At the r²SCAN+SOC level, strontium zinc oxysulfide (SrZnOS) (space group Pnma) shows a spin splitting ΔEVB of 0.00 meV, a coefficient α of the SOC-induced valence-band spin splitting of 0.00 eV Å, a spin splitting of the conduction band of 0.00 meV and a coefficient α of the linear-in-k spin splitting in the conduction band of 0.00 eV Å.
At the DFT-r2SCAN level, La2Pt4CuZn3 (space group P-4m2) shows a Pt–Zn nearest-neighbor distance of 2.50 angstrom, a Pt–Cu nearest-neighbor distance of 2.57 angstrom and a La–Pt nearest-neighbor distance of 3.19 angstrom.